{"compound": "Al9Pd2Y3", "space_group": "Immm", "method": "DFT-r2SCAN", "ωp [eV]": 2.98, "rms electron group velocity at EF [×10⁵ m/s]": 4.61, "ρλ [×10⁻¹⁶ Ω m²]": 28.4, "lowest free-carrier plasma energy [eV]": 2.49, "maximum plasma frequency [eV]": 3.27, "product of bulk resistivity and mean free path (ρ0λ) along the optimal axis [×10⁻¹⁶ Ω m²]": 20.9}